Calculated properties

AlZnCu6 (P-6m2)
functional: DFT (r2SCAN)
lattice parameter a: 5.136 Å
c lattice constant: 4.194 Å
density: 8.208 g/cc
average nearest-neighbor distance: 2.554 Å

RhMnCaP2 (I-4m2), -1% uniaxial strain along [100]
functional: DFT (PBEsol)
cell volume per atom: 15 Å³/atom

ordered In0.6Al0.4As0.2Sb0.8 (R3m)
functional: DFT (PBEsol)
elastic tensor component C44: 21.36 GPa
Voigt-Reuss-Hill Poisson ratio ν_VRH: 0.288
hardness (Vickers, empirical estimate): 3.632 GPa
v_L (polycrystal): 3.969 km/s
polycrystalline transverse sound velocity: 2.164 km/s
elastic Debye temperature θ_D: 228.6 K

MoNb5 (P4/mmm)
functional: DFT-LDA
cell volume per atom: 17 Å³/atom

CrB-type NbB (Cmcm), +4.5% biaxial strain in the (010) plane, other dimensions held
functional: r2SCAN+SOC
density of states within about 0.2 eV of the Fermi energy: 0.229 states/eV per atom
Fermi velocity averaged over the Fermi surface: 5.386 10⁵ m/s
total energy per atom referenced to zero strain: 89.20 meV/atom
average in-plane stress (σ_xx + σ_yy)/2 (tensile > 0): 25.11 GPa

ordered LaTa0.5Nb1.5Ir2 (C222)
functional: hybrid DFT (HSE06)
remark: without LO-TO splitting
highest optical phonon frequency at Γ: 279 cm⁻¹

Cu2ScLuO2Te2 (P4mm)
functional: DD-RSH-CAM
calculated minimum direct band gap: 2.366 eV

Zn2SnSiP4 (I-4)
functional: DFT (PBEsol)
isotropically averaged refractive index n(λ → ∞): 3.401

MgSnBr6 (R-3), -3% biaxial strain in the (0001) plane
functional: DFT-LDA
total energy per atom referenced to zero strain: 9.434 meV/atom
average in-plane stress (σ_xx + σ_yy)/2 (tensile > 0): -1.988 GPa

CaF2 (Fm-3m), -2% uniaxial strain along [110]
functional: SevenNet-l3i5 (machine-learned potential)
total energy per atom referenced to zero strain: 1.506 meV/atom
longitudinal stress in uniaxial tension (+) or compression (−): -1.736 GPa

La2SeO5 (Aem2)
functional: HSE06+D3(BJ)
remark: doubtful
hole effective mass (harmonic mean over directions): 2.662 mₑ

Al3PtWTi (Amm2)
functional: PET-MAD-S 1.6 (machine-learned potential)
cell volume per atom: 15 Å³/atom

ordered Hf0.5Ti0.5Nb4 (Cmmm), +1.5% biaxial strain in the (010) plane
functional: hybrid DFT (HSE06)
cell volume per atom: 18 Å³/atom

Cr2MnMo3V6 (Cmmm), +2.4% uniaxial strain along [010], other dimensions held
functional: PET-OMat-S (machine-learned potential)
total energy per atom referenced to zero strain: 6.440 meV/atom
longitudinal stress in uniaxial tension (+) or compression (−): 6.285 GPa

ordered GaP0.25As0.25Sb0.5 (Amm2)
functional: DFT (PBEsol)
calculated bandgap: 0.0 eV

CaKAs (P4/nmm), on the lattice of KCaP
functional: DD-RSH-CAM
calculated bandgap: 2.6 eV

ordered In3SbSe1.5S0.5 (Amm2)
functional: TM
remark: doubtful: it includes the strain energy of another functional's geometry
energy of mixing ΔE_mix (reference states: In3SbSe2 and In3SbS2, both in space group I4/mmm): 1.322 meV/atom

LiRb5O6 (Imm2)
functional: DFT (r2SCAN)
cell volume per atom: 21 Å³/atom

yuanjiangite (SnAu), -1% uniaxial strain along [0001]
functional: DFT (r2SCAN)
remark: without LO-TO splitting
highest optical phonon frequency at Γ: 167 cm⁻¹

Au5Cu (P-3m1)
functional: DFT (PBEsol)
calculated bandgap: 0.0 eV

Mg4Bi2O (I4/mmm)
functional: DFT (r2SCAN)
remark: without LO-TO splitting
highest optical phonon frequency at Γ: 364 cm⁻¹

Ca2SeH2 (I4/mmm), on the lattice of Sr2SeH2
functional: hybrid DFT (HSE06)
calculated bandgap: 2.6 eV

AsP (P-3m1), at 2 GPa
functional: r2SCAN+D4
density of states within about 0.2 eV of the Fermi energy: 0.147 states/eV per atom

ordered AlP0.5As0.25Sb0.25 (Pmm2)
functional: DFT (r2SCAN)
calculated bandgap: 0.9 eV